{"compound": "orthorhombic CoFe5 intermetallic", "space_group": "Amm2", "system": "uniaxial strain ∥ [100]: +2.4%, transverse dimensions constant", "method": "PBEsol", "remark": "doubtful", "net magnetic moment μ [Bohr magnetons per atom]": 0.10}
{"compound": "Mn3Pt", "space_group": "Pm-3n", "method": "TM", "net magnetic moment μ [Bohr magnetons per atom]": 1.78}
{"compound": "rhombohedral Fe4NiGa2 intermetallic", "space_group": "R-3m", "method": "PBEsol", "net magnetic moment μ [Bohr magnetons per atom]": 1.18}
{"compound": "LaFeSe3", "space_group": "Pnma", "method": "r2SCAN", "net magnetic moment μ [Bohr magnetons per atom]": 0.64}
{"compound": "tetragonal NiCoSi (nickel cobalt silicide)", "space_group": "P4/nmm", "system": "in the RuCoSi lattice", "method": "r2SCAN", "net magnetic moment μ [Bohr magnetons per atom]": 0.29}
{"compound": "CoPd3Ni", "space_group": "Cm", "system": "on the lattice of Pd3RhNi", "method": "PBEsol", "net magnetic moment μ [Bohr magnetons per atom]": 0.73}
{"compound": "LaCuF6", "space_group": "R-3m", "method": "LDA+U", "net magnetic moment μ [Bohr magnetons per atom]": 0.25}
{"compound": "monoclinic Mn2As2O7", "space_group": "C2/m", "system": "FM state", "method": "optPBE-vdW", "net magnetic moment μ [Bohr magnetons per atom]": 0.91}